DFT results

WC predicts that thortveitite-type Mg₂As₂O₇ (uniaxial strain ∥ [100]: +2%, transverse dimensions constant) has an average electron effective mass of 0.38 m_e.

DFT-PBEsol gives MgScGaO₄ [Imma] an average electron effective mass of 0.34 m_e.

DFT-PBE gives MgMnO₂ [Cm] an average electron effective mass of 0.33 m_e.

DFT-PBEsol predicts that SnSi₅C₆ [Cm] (under biaxial strain of -3.6% in the (001) plane, other dimensions fixed) has an average electron effective mass of 0.36 m_e.

SCAN gives La₃Y₃TaNbO₁₄ [P1] ((001)-plane biaxial strain: +0.8%) (remark: doubtful) an average electron effective mass of 1.66 m_e.

PBE+D3(BJ) predicts that 1T-HfS₂ [P3̄m1] (ε_[11̄00] = +1%, uniaxial) (remark: doubtful) has an average electron effective mass of 0.55 m_e.

optB88-vdW gives CaFCl [P4/nmm] an average electron effective mass of 0.77 m_e.

DFT-PBEsol gives Sr₂TiPbO₆ [P4/mmm] (remark: doubtful) an average electron effective mass of 0.31 m_e.

PBE+D3(BJ) predicts that In₃GaSe₃S [P3m1] (uniaxial strain ∥ [112̄0]: +2.4%, transverse dimensions constant) (remark: doubtful: the gap is so narrow that the bands may be inverted) has an average electron effective mass of 0.06 m_e.

DFT-PBE gives SnGe₂O₆ [C222] (lattice fixed to that of SnSi₂O₆) an average electron effective mass of 0.42 m_e.

r²SCAN+rVV10 gives Zn₂HfSnO₆ [R3] an average electron effective mass of 0.31 m_e.

DFT-r2SCAN gives AlIn₃N₄ [Cm] ((010)-plane biaxial strain: -2.25%) an average electron effective mass of 0.12 m_e.